Computed values

With ωB97M(2) with measured sublimation enthalpies, we obtain for the reaction Ir(C2H4)2(acac)(g) + 1/2 chd(g) → Ir(s) + Hacac(g) + 1/2 C6H6(g) + 2 C2H4(g) (Hacac: acetylacetone (enol), acac: acetylacetonate, chd: 1,3-cyclohexadiene) (remark: the same calculation in ωB97M-V missed its lab check) a reaction enthalpy at 298 K of 0.08 eV. Calculations on the reaction Co(iPr-amd)2(g) + AlH3(N(CH3)3)(g) → CoAl(s) + 2 CH3CN(g) + 6 C2H4(g) + 3 HCN(g) + 13/2 H2(g) (iPr-amd: N,N'-diisopropylacetamidinate) with ωB97M-V with measured sublimation enthalpies and rev-vdW-DF2's formation energy of the solid (remark: this method missed its lab check) yield a reaction enthalpy at 298 K of 10.03 eV. Calculations on the reaction MoO2I2(g) + 4 BH3(g) → Mo(s) + 2 BH2OH(g) + 2 BH2I(g) + H2(g) with ωB97M-V with measured sublimation enthalpies (remark: this method missed its lab check) yield a reaction enthalpy at 298 K of -5.20 eV. With ωB97M(2) with measured sublimation enthalpies and rev-vdW-DF2's formation energy of the solid, we obtain for the reaction PtF6(g) + 5/2 SiH3N(CH3)2(g) → PtSi(s) + 3/2 SiF4(g) + 5/2 HN(CH3)2(g) + 5/2 H2(g) (remark: the same calculation in ωB97M-V missed its lab check) a reaction enthalpy at 298 K of -19.41 eV. With ωB97M-V with measured sublimation enthalpies and rev-vdW-DF2's formation energy of the solid, we obtain for the reaction Ir(C2H4)2Cp(g) + 1/2 [Al(N(CH3)2)3]2(g) → IrAl(s) + 2/3 CpH(g) + 3 CH3NCH2(g) + 8/3 C2H4(g) + 1/3 CH4(g) (remark: this method missed its lab check) a reaction enthalpy at 298 K of 3.15 eV. With ωB97M(2) with measured sublimation enthalpies, we obtain for the reaction Rh(CH2CHCH2)3(g) + 9 (CH3)2NNH2(g) → Rh(s) + 9 CH3NCH2(g) + 9 HCN(g) + 33/2 H2(g) (remark: the same calculation in ωB97M-V missed its lab check) a reaction enthalpy at 298 K of 10.74 eV. With CCSD(T) with measured sublimation enthalpies and rev-vdW-DF2's formation energy of the solid, we obtain for the reaction Ni(CH2CHCH2)Cp(g) + 23 Al(CH3)2Cl(g) → NiAl3(s) + 17/2 AlCp(g) + 23/2 Al(CH3)Cl2(g) + 71/2 H2(g) a reaction enthalpy at 298 K of 23.26 eV. Calculations on the reaction Ru(EtCp)(dmpd)(g) + 7 N2H4(g) → Ru(s) + 14 HCN(g) + 17 H2(g) (dmpd: 2,4-dimethylpentadienyl) with ωB97M(2) with measured sublimation enthalpies (remark: the same calculation in ωB97M-V missed its lab check) yield a reaction enthalpy at 298 K of 11.87 eV. With ωB97M-V with measured sublimation enthalpies, we obtain for the reaction Co(Me-amd)2(g) → Co(s) + 2 CH3CN(g) + 2 HCN(g) + H2(g) + 2 CH4(g) (Me-amd: N,N'-dimethylacetamidinate) (remark: this method missed its lab check) a reaction enthalpy at 298 K of 1.46 eV. With ωB97M(2) with measured sublimation enthalpies and rev-vdW-DF2's formation energy of the solid, we obtain for the reaction W((CH3)3CN)2(N(CH3)2)2(g) + 2/3 Si3H8(g) → WSi2(s) + 2 CH3C(CH2)CH3(g) + 2 CH3NCH2(g) + 5/3 H2(g) + 2 NH3(g) (remark: the same calculation in ωB97M-V missed its lab check) a reaction enthalpy at 298 K of 1.22 eV. Calculations on the reaction Ti(CH3)2Cp2(g) + 4 SiH3Cl(g) → TiSi2(s) + 2 SiCl2(g) + 6 C2H4(g) + 2 H2(g) with ωB97M-V with measured sublimation enthalpies and rev-vdW-DF2's formation energy of the solid (remark: this method missed its lab check) yield a reaction enthalpy at 298 K of 2.95 eV. With ωB97M-V with measured sublimation enthalpies and rev-vdW-DF2's formation energy of the solid, we obtain for the reaction Co(Me-amd)2(g) + 2 SiH3N(CH3)2(g) → CoSi2(s) + HMe-amd(g) + CH3NCNCH3(g) + 2 HN(CH3)2(g) + 1/2 C2H4(g) + 2 H2(g) (HMe-amd: N,N'-dimethylacetamidine, Me-amd: N,N'-dimethylacetamidinate) (remark: this method missed its lab check) a reaction enthalpy at 298 K of -0.52 eV. With ωB97M-V with measured sublimation enthalpies and rev-vdW-DF2's formation energy of the solid, we obtain for the reaction 3 Rh(Me-amd)(CO)2(g) + 4 SiH3CH3(g) → Rh3Si4(s) + 3 HMe-amd(g) + 2 C2H4(g) + 6 CO(g) + 13/2 H2(g) (HMe-amd: N,N'-dimethylacetamidine, Me-amd: N,N'-dimethylacetamidinate) (remark: this method missed its lab check) a reaction enthalpy at 298 K of -2.78 eV. With ωB97M-V with measured sublimation enthalpies and rev-vdW-DF2's formation energy of the solid, we obtain for the reaction 3 Mo(PF3)6(g) + 2 SiH2Cl2(g) → Mo3Si(s) + SiCl4(g) + 18 PF3(g) + 2 H2(g) (remark: this method missed its lab check) a reaction enthalpy at 298 K of 5.27 eV. Calculations on the reaction MoO2Cl2(g) + 5 SiH2I2(g) → MoSi2(s) + SiCl2(g) + 2 SiO(g) + 5 H2(g) + 5 I2(g) with ωB97M(2) with measured sublimation enthalpies and rev-vdW-DF2's formation energy of the solid (remark: the same calculation in ωB97M-V missed its lab check) yield a reaction enthalpy at 298 K of 7.91 eV. With ωB97M(2) with measured sublimation enthalpies and rev-vdW-DF2's formation energy of the solid, we obtain for the reaction 31 NiCp2(g) + 6 Si2Cl6(g) + 49 H2(g) → Ni31Si12(s) + 62 CpH(g) + 36 HCl(g) (remark: the same calculation in ωB97M-V missed its lab check) a reaction enthalpy at 298 K of 9.87 eV. With CCSD(T) with measured sublimation enthalpies and rev-vdW-DF2's formation energy of the solid, we obtain for the reaction NbF5(g) + 13/4 Si3H8(g) → NbSi2(s) + 5/4 SiF4(g) + 13/2 SiH4(g) a reaction enthalpy at 298 K of -6.23 eV.